surface reaction CF3CCHC(CF2)O* → CF2CCHC(CF2)O* + F* over θ-CuAl2(101) (Al/Cu termination) by harmonic transition-state theory on RPBE//rev-vdW-DF2 → 200 °C forward rate constant, log10(k/s⁻¹) 9.5, 300 °C forward rate constant, log10(k/s⁻¹) 10.0, 400 °C forward rate constant, log10(k/s⁻¹) 10.4, log10 of the reverse rate coefficient in s⁻¹ per surface site at 300 °C, for unit coverages of the reacting species -4.4
the reaction cyclo[CCCHCH2CHCCHCH]* → CCHCH2CHCCHCHC* on Pt(111) by harmonic transition-state theory on rev-vdW-DF2 (remark: this method missed its lab check on barriers) → 200 °C forward rate constant, log10(k/s⁻¹) 2.8, 300 °C forward rate constant, log10(k/s⁻¹) 4.7, 400 °C forward rate constant, log10(k/s⁻¹) 6.0, log10 kb(300 °C) in s⁻¹, backward reaction -1.7
reaction Ru(C6H6)(chd)* + O* → Ru(chd)* + cyclo[CH(O)CHCHCHCHCH]* on Ru(0001) precovered with 5.0 O per nm², 1.59 nm² cell, chd: 1,3-cyclohexadiene by harmonic transition-state theory on rev-vdW-DF2 (remark: this method missed its lab check on clean surfaces' barriers; only an estimate, as no saddle converged; may be too fast, as any rise to the separated fragments isn't counted) → log10 of the forward rate constant in s⁻¹ at 200 °C, per site at unit coverages -0.5, log10 of the forward rate constant in s⁻¹ at 300 °C, per site at unit coverages 1.7, log10 of the forward rate constant in s⁻¹ at 400 °C, per site at unit coverages 3.3
the reaction Rh(EtCp)(chd)* → Rh(EtCp)* + chd* on Rh(211) precovered with 7.9 NH per nm², 1.78 nm² cell, chd: 1,3-cyclohexadiene by harmonic transition-state theory on r2SCAN+rVV10//rev-vdW-DF2 (remark: the same calculation in rev-vdW-DF2 missed its lab check on clean surfaces' barriers; the slab's lower magnetic state isn't used; may be too fast, as any rise to the separated fragments isn't counted) → 200 °C forward rate constant, log10(k/s⁻¹) 4.9, 300 °C forward rate constant, log10(k/s⁻¹) 6.0, 400 °C forward rate constant, log10(k/s⁻¹) 6.8
reaction AlH(EtCp)* → Al(EtCp)* + H* on Al/Ir-terminated IrAl(110) by harmonic transition-state theory on r2SCAN+rVV10//rev-vdW-DF2 (remark: the same calculation in rev-vdW-DF2 missed its lab check on barriers; an adsorbate's ring lies on the surface, and has nearly left its metal; DFT didn't follow the whole path) → 200 °C forward rate constant, log10(k/s⁻¹) 5.8, 300 °C forward rate constant, log10(k/s⁻¹) 7.0, 400 °C forward rate constant, log10(k/s⁻¹) 7.9
the reaction AlHCl* → AlCl* + H* on Al-terminated D023-ZrAl3(110) by harmonic transition-state theory on optB88-vdW//rev-vdW-DF2 (remark: the same calculation in rev-vdW-DF2 missed its lab check on barriers) → 200 °C forward rate constant, log10(k/s⁻¹) 10.8, 300 °C forward rate constant, log10(k/s⁻¹) 11.3, 400 °C forward rate constant, log10(k/s⁻¹) 11.6, log10 of the reverse rate coefficient in s⁻¹ per surface site at 300 °C, for unit coverages of the reacting species 12.1
reaction Cu(dmap)* → Cu(CH3N(CH3)CH2C(CH3)O)* + H* on Al/Cu-terminated η2-CuAl(001) (axes b < c < a), dmap: 1-dimethylamino-2-propoxide by harmonic transition-state theory on rev-vdW-DF2 (remark: this method missed its lab check on barriers; the barrier may be too low, as DFT didn't follow the whole path) → 200 °C forward rate constant, log10(k/s⁻¹) 0.2, 300 °C forward rate constant, log10(k/s⁻¹) 2.5, 400 °C forward rate constant, log10(k/s⁻¹) 4.1, log10 of the reverse rate coefficient in s⁻¹ per surface site at 300 °C, for unit coverages of the reacting species 5.0
reaction Hf(MeCp)2(NH3)* → Hf(MeCp)2(NH2)* + H* on Hf/N-terminated HfN(100) by harmonic transition-state theory on r2SCAN+rVV10//rev-vdW-DF2 (remark: the same calculation in rev-vdW-DF2 missed its lab check on barriers) → 200 °C forward rate constant, log10(k/s⁻¹) 8.8, 300 °C forward rate constant, log10(k/s⁻¹) 9.6, 400 °C forward rate constant, log10(k/s⁻¹) 10.1, log10 of the reverse rate coefficient in s⁻¹ per surface site at 300 °C, for unit coverages of the reacting species -10.3
reaction Ru(C6H6)(chd)* → Ru(cyclo[CCHCHCHCHCH])(chd)* + H* on Al-terminated RuAl(100) precovered with 4.3 C2H5 per nm², 1.61 nm² cell, chd: 1,3-cyclohexadiene by harmonic transition-state theory on r2SCAN+rVV10//rev-vdW-DF2 (remark: the same calculation in rev-vdW-DF2 missed its lab check on clean surfaces' barriers; the barrier may be too high, as the path starts above the reactants' lowest state; the barrier may be too low, as DFT didn't follow the whole path; may be too fast, as any rise to the separated fragments isn't counted) → 200 °C forward rate constant, log10(k/s⁻¹) -4.8, 300 °C forward rate constant, log10(k/s⁻¹) -1.9, 400 °C forward rate constant, log10(k/s⁻¹) 0.1, log10 of the reactive sticking probability at 300 °C, assuming no blocking by the layer -14.2
bond scission of adsorbed CH2OH that gives CH2* and OH* on the Al-terminated (100) surface of NiAl by harmonic transition-state theory on r2SCAN+rVV10//rev-vdW-DF2 (remark: the same calculation in rev-vdW-DF2 missed its lab check on barriers) → 200 °C forward rate constant, log10(k/s⁻¹) 7.9, 300 °C forward rate constant, log10(k/s⁻¹) 8.9, 400 °C forward rate constant, log10(k/s⁻¹) 9.6, log10 of the reverse rate coefficient in s⁻¹ per surface site at 300 °C, for unit coverages of the reacting species -8.1
reaction Co(tmeda)* → Co* + tmeda* on Si-terminated CoSi2(111) precovered with 2.7 Co per nm², 1.12 nm² cell, tmeda: tetramethylethylenediamine by harmonic transition-state theory on rev-vdW-DF2 (remark: this method missed its lab check on clean surfaces' barriers; the barrier may be far too high, as the path may not begin at the reactant's lowest pose; the barrier may be far too high, as the top wasn't joined to the reactant; no saddle, as the path falls straight to the products) → 200 °C forward rate constant, log10(k/s⁻¹) 3.5, 300 °C forward rate constant, log10(k/s⁻¹) 5.2, 400 °C forward rate constant, log10(k/s⁻¹) 6.4, log10 of the reverse rate coefficient in s⁻¹ per surface site at 300 °C, for unit coverages of the reacting species 5.5
the reaction MoHCp(CO)3* → MoCp(CO)3* + H* on Mo(110) precovered with 11.4 O per nm², 1.75 nm² cell by harmonic transition-state theory on rev-vdW-DF2 (remark: this method missed its lab check on clean surfaces' barriers; a bond is so stretched that an adsorbate may be little more than its pieces; it may split as it lands; the layer has a lower arrangement that the search missed; may be too fast, as any rise to the separated fragments isn't counted) → 200 °C forward rate constant, log10(k/s⁻¹) 5.9, 300 °C forward rate constant, log10(k/s⁻¹) 7.2, 400 °C forward rate constant, log10(k/s⁻¹) 8.0
loss of the ethylcyclopentadienyl ligand from adsorbed Al(N(CH3)2)2(EtCp), giving Al(N(CH3)2)2* and EtCp*, on Al-terminated Ni2Al3(10-11) by harmonic transition-state theory on RPBE//rev-vdW-DF2 (remark: an adsorbate's ring lies on the surface, and has nearly left its metal) → 200 °C forward rate constant, log10(k/s⁻¹) 7.7, 300 °C forward rate constant, log10(k/s⁻¹) 8.7, 400 °C forward rate constant, log10(k/s⁻¹) 9.4
reaction Ni(EtCp)* → Ni(cyclo[C(CHCH3)CHCHCHCH])* + H* on Ni/Si-terminated NiSi(010) (axes b < a < c) by harmonic transition-state theory on optB88-vdW//rev-vdW-DF2 (remark: the same calculation in rev-vdW-DF2 missed its lab check on barriers; the barrier may be too low, as DFT didn't follow the whole path) → 200 °C forward rate constant, log10(k/s⁻¹) 7.4, 300 °C forward rate constant, log10(k/s⁻¹) 8.4, 400 °C forward rate constant, log10(k/s⁻¹) 9.1
TiSi2(131) surface step SiH2Br2(ad) → SiH2Br(ad) + Br(ad) (Strukturbericht C54, Si/Ti-terminated, cell edges a < b < c) by harmonic transition-state theory on r2SCAN+rVV10//rev-vdW-DF2 (remark: the same calculation in rev-vdW-DF2 missed its lab check on barriers; an adsorbate has partly split; it probably has a faster way to split) → 200 °C forward rate constant, log10(k/s⁻¹) 12.0, 300 °C forward rate constant, log10(k/s⁻¹) 12.1, 400 °C forward rate constant, log10(k/s⁻¹) 12.1
the reaction CH4* → CH3* + H* on Ir(100) by harmonic transition-state theory on r2SCAN+rVV10//rev-vdW-DF2 (remark: the same calculation in rev-vdW-DF2 missed its lab check on barriers) → 200 °C forward rate constant, log10(k/s⁻¹) 9.1, 300 °C forward rate constant, log10(k/s⁻¹) 9.4, 400 °C forward rate constant, log10(k/s⁻¹) 9.6, log10 of the reverse rate coefficient in s⁻¹ per surface site at 300 °C, for unit coverages of the reacting species 6.0, log10 of the fraction of gas-phase collisions with the surface that lead to reaction at 300 °C -1.4